Task: estimate the PBEsol result for the band of the symmetric C-H stretch of CH3 bonded to Si (2 modes per cell) at the reacting site after the step O-H* + SiMe3(OMe) → O-SiMe2(OMe)* + CH4 on (101)-oriented alpha-cristobalite SiO2 with 4.9 Q3 Si-OH surface sites per nm² (1.6 nm² cell) (remark: such values missed their lab check in r2SCAN+rVV10; the product may have lower forms).
Answer: harmonic band position averaged over modes with intensities as weights 2953 cm^-1